DFT results

| Formula | Space group | Case | Functional | Remark | Result | lab value |
|---|---|---|---|---|---|---|
| SnSSe | P3m1 | As substituting for Se (site 1 of 2), 1 in 8 | PBE+D3(BJ) | - | a 3.727 angstrom; c 11.97 angstrom; average nearest-neighbor distance at the 3-coordinate dopant site 2.722 angstrom; lattice volume change on a per-atom basis -0.391 % | - |
| Co3Zn2 | P3m1, No. 156 | - | PBEsol | - | a 2.537 angstrom; c 20.47 angstrom | - |
| ZnSnO3 | - | (001) film, about 12 Å thick | PBEsol | - | a 3.234 angstrom; length of lattice vector b 12.85 angstrom; mean nearest-neighbour distance 1.945 angstrom; thickness between the outermost atoms 10.57 angstrom | - |
| GeN4Si2 | R3m, No. 160 | antimony dopant on a germanium site (4-fold site), 1 in 4 | LDA | - | a 5.597 angstrom; c 13.97 angstrom; average nearest-neighbor distance at the 4-coordinate dopant site 2.006 angstrom; lattice volume change on a per-atom basis 3.891 % | - |
| HfZrS4 | C2/m | - | PBE+D3(BJ) | - | a 13.08 angstrom; length of lattice vector b 3.622 angstrom; c 6.269 angstrom; crystal density 5.068 g/cc; mean nearest-neighbour distance 2.542 angstrom; ∠(a, c) of the conventional cell 118.6 ° | - |
| Mo3Al5 | Pmmm | - | PBEsol | - | a 3.571 angstrom; length of lattice vector b 4.128 angstrom; c 8.086 angstrom | - |
| TaWS2Se2 | P-6m2 | P substituting for S, 1 in 8 | PBE+D3(BJ) | - | a 3.291 angstrom; c 12.28 angstrom; average nearest-neighbor distance at the 3-coordinate dopant site 2.447 angstrom; lattice volume change on a per-atom basis -0.640 % | - |
| AlGaInO6Sc | R3, No. 146 | - | PBEsol | - | a 5.169 angstrom; c 13.75 angstrom | - |
| ilmenite-type MnNiO3 | R-3 | - | PBE | not the ground state | a 4.959 angstrom; c 13.65 angstrom; crystal density 5.537 g/cc; mean nearest-neighbour distance 1.936 angstrom; shortest interatomic contact 1.918 angstrom | a = 4.905 Å (ilmenite, 298 K) |
| GaNaO2 | R-3m, No. 166 | - | PBEsol | - | a 2.990 angstrom; c 16.02 angstrom | - |
| Ga3InN4 | Cm, No. 8 | - | PBEsol | - | a 12.05 angstrom; length of lattice vector b 3.263 angstrom; c 5.673 angstrom; crystal density 6.395 g/cc; mean nearest-neighbour distance 1.967 angstrom; ∠(a, c) of the conventional cell 117.8 ° | - |
| InNbSe2Te2 | P2/m, No. 10 | chlorine dopant on a tellurium site, 1 in 8 | PBE+D3(BJ) | - | a 6.147 angstrom; length of lattice vector b 3.744 angstrom; c 6.880 angstrom; average nearest-neighbor distance at the 3-coordinate dopant site 2.785 angstrom; lattice volume change on a per-atom basis 0.961 % | - |